We ran MACE-MPA-0 (machine-learned potential) on Ge2 Si5 Sn1 (Pmm2, No. 25) and found that its atomic volume is 22.8 Å3/atom.
When BaCaAg2As2 (P-3m1) (+2% biaxial strain in the (11-20) plane) is calculated with DFT-PBEsol, the energy relative to the unstrained structure is 5.693 meV per atom and the average of the two in-plane principal stresses (tension taken as positive) is 1.920 GPa.
When Ga1 La1 Zn1 (Imm2, No. 44) is calculated with DFT-HSE06, the atomic volume is 22.8 Å3/atom.
When LiIrS2 (P-3m1) is calculated with DFT-PBEsol, the wavenumber of the lowest-lying optical phonon at the Brillouin zone centre (negative if imaginary) is 174.4 cm^-1, the mean electronic dielectric constant ε_∞ is 12.20 and the n_∞ (orientational average) is 3.492.
When As1 Cu1 S1 (P-3m1, No. 164) is calculated with DFT-PBEsol, the average DOS within approximately ±0.2 eV of the Fermi level is 0.272 states/eV per atom, the shear modulus (VRH average) is 23.71 GPa, the E_VRH is 64.87 GPa, the single-crystal elastic constant C11 is 112.1 GPa, the single-crystal elastic constant C12 is 83.00 GPa and the single-crystal elastic constant C13 is 43.69 GPa.
We ran GAM on B2 N1 P1 (Pmc2_1, No. 26) (-1.2% (100) biaxial strain) and found that its atomic volume is 8.5 Å3/atom.
When Ga6 P5 Sb1 (P3m1, No. 156) is calculated with GFN1-xTB (tight binding) (remark: without LO-TO splitting), the highest-frequency Γ mode without LO–TO splitting is 348 cm^-1.
When Al3 Pt2 Y1 (P6/mmm, No. 191) is calculated with DFT-r2SCAN, the wavenumber of the lowest-lying optical phonon at the Brillouin zone centre (negative if imaginary) is 100.2 cm^-1, the phonon contribution to the basal-plane electrical resistivity at 300 K is 32.00 uOhm cm, the e-ph resistivity at 300 K (I ∥ c) is 15.07 uOhm cm, the e-ph coupling constant is 0.758 and the 300 K electron mean free path is 8.027 nm.